Calculated properties

amorphous SiO₂ dried to 1.4 free OH per nm², with strained Si atoms exposed, reaction SnCl4 → SnCl3* + Cl*, at a gas pressure of 10 Pa, in a 1.45 nm² simulation cell; transition-state theory on optB88-vdW//r2SCAN+rVV10 (remark: r2SCAN+rVV10 missed its lab check on sticking probabilities; an unconfirmed saddle; one patch of a glass that a learned potential made; the slab has a lower form; with estimated vibrations); log10 of the surface reaction rate constant relative to the adsorbed state, k in s⁻¹, T = 250 °C: 7.2
bare TiN(100), reaction [C5H9O2]* + MoCl5 → Cl* + [C5H9O2]MoCl4* at a full inhibitor layer of pivalic acid (bound by tBuCOOH → C5H9O2* + ½ H2; 3.9 per nm²), less one molecule per cell,, 1.78 nm² cell, gas at 10 Pa; transition-state theory on optB88-vdW//r2SCAN+rVV10 (remark: not checked against measurements; each molecule is taken to wait as the bound ion; from a constrained structure, not a true saddle; the adsorbed precursor is ionized, so this holds only at about one per cell; with estimated vibrations); log10 of the surface reaction rate constant relative to the adsorbed state, k in s⁻¹, T = 400 °C: -10.3
wurtzite CoO(0001) with 5.7 bridging OH per nm² (a model of cobalt's native oxide), reaction HfCp(OMe)3 → Hf(C5H5)(OMe)2* + OMe* (HfCp(OMe)3 = (cyclopentadienyl)trimethoxohafnium), 1.40 nm² cell, gas at 10 Pa; transition-state theory on rev-vdW-DF2//r2SCAN+rVV10 (remark: this method missed its lab check on sticking probabilities; includes a rearrangement of the surface; other bonds change too; the saddle may be that of another motion; this method nearly closes the oxide's gap; with estimated vibrations); log10 of the surface reaction rate constant relative to the adsorbed state, k in s⁻¹, T = 250 °C: 11.2
clean W(110), reaction MoCl5 → MoCl4* + Cl* at a full inhibitor layer of acetic acid (bound by AcOH → C2H3O2* + ½ H2; 7.4 per nm²), at a gas pressure of 10 Pa, in a 1.48 nm² simulation cell; transition-state theory on rev-vdW-DF2//r2SCAN+rVV10 (remark: not checked against measurements; each molecule is taken to wait as the bound ion; from a constrained structure, not a true saddle; the adsorbed precursor is ionized, so this holds only at about one per cell; the inhibitors move aside, over an unknown barrier; with estimated vibrations); log10 of the surface reaction rate constant relative to the adsorbed state, k in s⁻¹, T = 400 °C: -20.3
bare Ru(0001), reaction Ru(dmbd)(CO)3 → Ru(dmbd)(CO)2* + CO* (Ru(dmbd)(CO)3 = tricarbonyl(2,3-dimethylbutadiene)ruthenium) at a full inhibitor layer of acetic acid (bound by AcOH → C2H3O2* + ½ H2; 7.6 per nm²), 1.57 nm² cell, gas at 10 Pa; transition-state theory on optB88-vdW//r2SCAN+rVV10 (remark: not checked against measurements; a surface atom is drawn up, over an unknown barrier; from a constrained structure, not a true saddle; other bonds change too; the inhibitors move aside, over an unknown barrier; the top may be a constrained point on the way into the layer; with estimated vibrations); log10 of the surface reaction rate constant relative to the adsorbed state, k in s⁻¹, T = 250 °C: -37.5
amorphous HfO₂ with 6.7 OH/nm², reaction CF3C2H4SH → C3H4F3S* + H* (by S-H scission), at a gas pressure of 10 Pa, in a 1.19 nm² simulation cell; transition-state theory on rev-vdW-DF2//r2SCAN+rVV10 (remark: this method missed its lab check on sticking probabilities; one patch of a glass that a learned potential made; with estimated vibrations); log10 of the surface reaction rate constant relative to the adsorbed state, k in s⁻¹, T = 250 °C: 12.7
amorphous Al₂O₃ with 7.2 OH/nm², reaction O-H* + Mo(PhEt)2 → O-Mo(PhEt)(PhEt·H)* (Mo(PhEt)2 = bis(ethylbenzene)molybdenum) at a full inhibitor layer of acetic acid (bound by AcOH + OH* → C2H3O2* + H2O; 5.4 per nm²), at a gas pressure of 10 Pa, in a 1.11 nm² simulation cell; transition-state theory on optB88-vdW//r2SCAN+rVV10 (remark: not checked against measurements; an unconfirmed saddle; one patch of a glass that a learned potential made; the reference layer relaxed to a lower form; the slab has a lower form; with estimated vibrations); log10 of the surface reaction rate constant relative to the adsorbed state, k in s⁻¹, T = 250 °C: -31.3
a-Si₃N₄ with an areal density of 4.3 per nm² for NH₂ and 4.3 per nm² for NH, reaction [C6H5S]* + Mo(CO)6 → [C6H5S]Mo(CO)5* + CO at a full inhibitor layer of benzenethiol (bound by PhSH + NH2* → C6H5S* + NH3; 3.4 per nm²), less one molecule per cell,, at a gas pressure of 10 Pa, in a 1.16 nm² simulation cell; transition-state theory on optB88-vdW//r2SCAN+rVV10 (remark: not checked against measurements; from a constrained structure, not a true saddle; its edge-sharing tetrahedra may be unusually reactive; one patch of a glass that a learned potential made; the slab has a lower form; with estimated vibrations); log10 of the surface reaction rate constant relative to the adsorbed state, k in s⁻¹, T = 250 °C: -9.9